Simulation summary

r2SCAN ΔSCF predicts that B on C's site next to S on C's site in 4H-SiC in P63mc (4H polytype, charge -1, on the C site with 4 Si at 1.88 to 1.90 Å and the C site with 4 Si at 1.89 Å, atom: B with 4 Si at 1.87 to 1.92 Å, part of the defect) (remark: such values missed their lab check, which had only other elements) has a B 1s binding energy minus that of boron substituting for silicon in charge state -1 of -3.63 eV, an initial-state contribution to the B 1s core-level shift relative to substitutional B on the Si site in charge state -1 of -3.39 eV and a core-hole screening contribution to the B 1s binding-energy shift with respect to substitutional B_Si with charge -1 of -0.24 eV.